DFT results

PdYLa (P21/c, monoclinic) | r2SCAN meta-GGA | EFG Vzz (La) -6.66 ×10²¹ V/m² | EFG asymmetry parameter η at the La site 0.86 | La NQCC (absolute value) 33.2 MHz | highest NQR transition frequency for La 6.54 MHz | EFG Vzz (Y) -4.43 ×10²¹ V/m² | EFG asymmetry parameter η at the Y site 0.92
V2CrPtN (P4/mmm) | r2SCAN meta-GGA | reflectance at 450 nm 50 % | reflectance at 550 nm 56 % | reflectance at 633 nm 58 % | reflectance at 650 nm 58 %
As2O3 (P42/n) | r2SCAN+SOC | energy separation of the spin-split valence bands 0.00 meV | valence-band spin-splitting coefficient α 0.00 eV Å | spin splitting of the conduction band 0.00 meV | conduction-band spin-splitting constant α 0.00 eV Å
Au3Ca2Ba (Cmmm, orthorhombic) | r2SCAN meta-GGA | average partial charge on barium by Bader partitioning 1.18 e | average partial charge on calcium by Bader partitioning 1.40 e | average partial charge on gold by Bader partitioning -1.33 e